Calculated properties

We ran r²SCAN on the (111) surface of Th3Tl5 (Cmcm) (ending in Th over Th and 3 Tl) and found that its γ_surf is 0.9 J/m2. When ZnMnScS₄ (011) (Imma) (terminated by half a layer of Mn, with Zn beneath) is calculated with r²SCAN, the γ_surf is 0.6 J/m2. We ran r²SCAN on Cr₂TiS₄ (100) (C2/m) (Cr-terminated, with 2 S beneath) and found that its γ_surf is 0.5 J/m2. We ran r²SCAN on delta-NbNi₃ (001) (terminated by 2 Ni, with Ni beneath) and found that its γ_surf is 2.4 J/m2. We ran r²SCAN+U+rVV10 on C₃H₉Cl₃MnN₂O₂ (100) (Pca2₁) (H-terminated, with H beneath) and found that its γ_surf is 0.2 J/m2. When Tm₂Au₂In (201) (P4/mbm) (Au-terminated, with Tm beneath) is calculated with r²SCAN, the γ_surf is 1.1 J/m2. We ran r²SCAN on CoPt₄ (101) (I4/mmm) (terminated by half a layer of Co, with Pt beneath) and found that its γ_surf is 1.9 J/m2. We ran r²SCAN on the (100) surface of AuBe5-type ZrNi5 (F-43m) (ending in half a plane of Ni over 2 Ni) and found that its γ_surf is 2.4 J/m2. We ran r²SCAN+rVV10 on Ba₂SrSb₂ (010) (P2₁/c) (Ba-terminated, with Ba and Sr beneath) and found that its γ_surf is 0.6 J/m2. We ran r²SCAN on CaNi₅Si₂ (011) (Immm) (terminated by half a layer of Ca, with Ni beneath) and found that its γ_surf is 1.8 J/m2. We ran r²SCAN on the (0001) surface of Hf5Al3N (P63/mcm) (ending in half a plane of Hf2N over Hf3Al3) and found that its γ_surf is 2.1 J/m2. When Ca₂Ir₂Ge (11-1) (C2/c) (Ca-terminated, with Ge beneath) is calculated with r²SCAN, the γ_surf is 1.0 J/m2. When LuCu₂Si₂ (101) (I4/mmm) (terminated by half a layer of Lu, with Cu beneath) is calculated with r²SCAN, the γ_surf is 1.7 J/m2. When Na₂BeGeO₄ (001) (P2₁/c) (O-terminated, with Be beneath) is calculated with r²SCAN, the γ_surf is 0.5 J/m2. When LaSb₃O₉ (001) (Cmcm) (terminated by half a layer of LaO, with O beneath) is calculated with r²SCAN, the γ_surf is 1.3 J/m2. When the (110) surface of CeN (cerium nitride) (Fm-3m) (terminated by half a layer of CeN, with CeN beneath) is calculated with r²SCAN, the γ_surf is 1.3 J/m2.